First-principles data

With PBEsol ΔSCF on r²SCAN+rVV10 geometries, we obtain for a Sn atom (in C6H18N3Sn; bonded to 3 N, and to Ru of the surface) of reacted Sn(NMe2)4 (split into C6H18N3Sn (on Ru) and C2H7N (with H from the slab, with no bond to the surface)) on Ru(0001), with a full layer of H in fcc hollows (coverage 0.99 per nm²) (remark: its lab check passed, but had no case like this; its calibration, in a metal, may not carry over; other products may be lower) a core-level Sn 3d5/2 binding energy (from the Fermi level, calibrated to one measured line) of 485.16 eV. Calculations on a Sn atom (in C6H18N3Sn; bonded to 3 N, and to Co and 2 Si of the surface) of reacted Sn(NMe2)4 (split into C6H18N3Sn (on Co and Si) and C2H6N (on Si)) on bare CoSi2(111), ending in a Si-Co-Si trilayer (coverage 0.91 per nm²) with PBEsol ΔSCF on r²SCAN+rVV10 geometries (remark: its lab check passed, but had no case like this; its calibration, in a metal, may not carry over; other products may be lower) yield a core-level Sn 3d5/2 binding energy (from the Fermi level, calibrated to one measured line) of 485.91 eV. Calculations on a Sn atom (in C8H26N4Sn; bonded to 4 N, and to O of the surface) of reacted Sn(NMe2)4 (turned into C8H26N4Sn (with H2 from the slab, on O)) on silanol-terminated α-quartz SiO$_{2}$(0001) slab (geminal SiOH: 9.7 nm⁻²) (coverage 0.70 per nm²) with r²SCAN ΔSCF on r²SCAN+rVV10 geometries (remark: its lab check passed, but had no case like this; its calibration, in a metal, may not carry over; other products may be lower) yield a core-level Sn 3d5/2 binding energy (from the vacuum level of the adsorbate-free surface, calibrated to one measured line) of 492.98 eV. With r²SCAN ΔSCF on r²SCAN+rVV10 geometries, we obtain for a Sn atom (in C2H6NSn; bonded to N, and to Si of the surface) of reacted Sn(NMe2)4 (split into C2H6NSn (on Si and Ti), 2 × C2H6N (on Ti) and C2H6N (on Si)) on bare (001) surface of C54-TiSi$_{2}$ (coverage 0.64 per nm²) (remark: its lab check passed, but had no case like this; the thin slab distorts; the surface is metastable, as it has a lower form; its calibration, in a metal, may not carry over; other products may be lower) a core-level Sn 3d5/2 binding energy (from the Fermi level, calibrated to one measured line) of 485.50 eV. With HSE06 ΔSCF on r²SCAN+rVV10 geometries, we obtain for a surface Sn atom (bonded to 5 O, and to O of the adsorbate; 1.4 Å below the adsorbate-free surface's top heavy atom) beside the adsorbed product of the step MoO2Cl2 → MoO2Cl* + Cl* on bare rutile SnO2(110) (coverage 0.78 per nm²) (remark: its lab check passed, but had no case like this; its calibration, in a metal, may not carry over; the product may have lower forms) a core-level Sn 3d5/2 binding energy (from the vacuum level of the adsorbate-free surface, calibrated to one measured line) of 493.66 eV. Calculations on a Sn atom (bonded to 4 O) of gaseous bis(acetylacetonato)tin (Sn(acac)2) (isolated molecule) with PBEsol ΔSCF on r²SCAN+rVV10 geometries (remark: its calibration, in a metal, may not carry over) yield a core-level Sn 3d5/2 binding energy (from the vacuum level, calibrated to one measured line) of 491.78 eV. With r²SCAN ΔSCF on r²SCAN+rVV10 geometries, we obtain for a Sn atom (bonded to 4 N, and to 2 O of the surface) of intact adsorbed Sn(NMe2)4 on bare a-InGaZnO$_{4}$ (coverage 0.86 per nm²) (remark: its lab check passed, but had no case like this; one small patch, and a learned potential made the glass; its calibration, in a metal, may not carry over) a core-level Sn 3d5/2 binding energy (from the vacuum level of the adsorbate-free surface, calibrated to one measured line) of 492.46 eV. Calculations on a Sn atom (in C6H20N3Sn, which has no bond to the surface; bonded to 3 N) of reacted Sn(NMe2)4 (split into C6H20N3Sn (with H2 from the slab, with no bond to the surface) and C2H7N (with H from the slab, with no bond to the surface)) on TiN(111), with a full layer of O in the places of the next N, and H on one O in three (coverage 1.08 per nm²) with r²SCAN ΔSCF on r²SCAN+rVV10 geometries (remark: its lab check passed, but had no case like this; an idealized termination; its calibration, in a metal, may not carry over; other products may be lower; the hole is probably overscreened in this small cell; a charge-transfer final state, so the main line may lie higher) yield a core-level Sn 3d5/2 binding energy (from the Fermi level, calibrated to one measured line) of 486.60 eV. Calculations on a Sn atom (in C6H18N3Sn; bonded to 3 N, and to Ru of the surface) of reacted Sn(NMe2)4 (split into C6H18N3Sn (on Al and Ru) and C2H6N (on Al and Ru)) on bare RuAl (110) substrate (coverage 1.00 per nm²) with RPBE ΔSCF on r²SCAN+rVV10 geometries (remark: its lab check passed, but had no case like this; its calibration, in a metal, may not carry over; other products may be lower) yield a core-level Sn 3d5/2 binding energy (from the Fermi level, calibrated to one measured line) of 485.26 eV. Calculations on a Sn atom (bonded to 4 C) of gaseous tetramethyltin (SnMe4) (isolated molecule) with RPBE ΔSCF on r²SCAN+rVV10 geometries (remark: its calibration, in a metal, may not carry over) yield a core-level Sn 3d5/2 binding energy (from the vacuum level, calibrated to one measured line) of 491.12 eV. With PBEsol ΔSCF on r²SCAN+rVV10 geometries, we obtain for a Sn atom (bonded to 4 N, and to O of the surface) of intact adsorbed Sn(NMe2)4 on amorphous HfO2 with 6.7 OH per nm² (coverage 0.84 per nm²) (remark: its lab check passed, but had no case like this; one small patch, and a learned potential made the glass; its calibration, in a metal, may not carry over; at best metastable, as a reacted form is lower; a bond of the surface opens) a core-level Sn 3d5/2 binding energy (from the vacuum level of the adsorbate-free surface, calibrated to one measured line) of 490.84 eV. With PBEsol ΔSCF on r²SCAN+rVV10 geometries, we obtain for a Sn atom (in C6H18N3Sn; bonded to 3 N, and to Si of the surface) of reacted Sn(NMe2)4 (split into C6H18N3Sn (on Si) and C2H6N (on Si)) on Si(100)-(2×1), with one H on each dimer atom (coverage 0.85 per nm²) (remark: its lab check passed, but had no case like this; its calibration, in a metal, may not carry over; other products may be lower) a core-level Sn 3d5/2 binding energy (from the vacuum level of the adsorbate-free surface, calibrated to one measured line) of 490.24 eV. With RPBE ΔSCF on r²SCAN+rVV10 geometries, we obtain for a Sn atom (in C4H12N2Sn; bonded to 2 N, and to 4 W of the surface) of reacted Sn(NMe2)4 (split into C4H12N2Sn (on W) and 2 × C2H6N (on W)) on clean W(110) (coverage 0.88 per nm²) (remark: its lab check passed, but had no case like this; its calibration, in a metal, may not carry over; other products may be lower) a core-level Sn 3d5/2 binding energy (from the Fermi level, calibrated to one measured line) of 485.19 eV. With HSE06 ΔSCF, we obtain for the mean line of the regular Sn atoms inside the rutile SnO2 in a stack of amorphous SiO2 on rutile SnO2(101) (remark: one small model of the interface) a core-level Sn 3d5/2 binding energy (from the valence band maximum of rutile SnO2, calibrated to one measured line) of 483.95 eV. Calculations on a Sn atom (bonded to 4 Br) of gaseous tin tetrabromide (SnBr4) (isolated molecule) with RPBE ΔSCF on r²SCAN+rVV10 geometries (remark: its calibration, in a metal, may not carry over) yield a core-level Sn 3d5/2 binding energy (from the vacuum level, calibrated to one measured line) of 494.17 eV. Calculations on a Sn atom (bonded to 4 N, and to 2 Mo of the surface) of intact adsorbed Sn(NMe2)4 on clean Mo(110) (coverage 0.89 per nm²) with RPBE ΔSCF on r²SCAN+rVV10 geometries (remark: its lab check passed, but had no case like this; its calibration, in a metal, may not carry over; at best metastable, as a reacted form is lower) yield a core-level Sn 3d5/2 binding energy (from the Fermi level, calibrated to one measured line) of 485.43 eV.